## cubic CoNi3Pt8 [Pm-3m]
GGA-PBE results
density of states within about 0.4 eV of the Fermi level: 1.381 states/eV per atom
spin polarisation near the Fermi level: -42.93 %
largest spin moment on one atom: 2.048 μB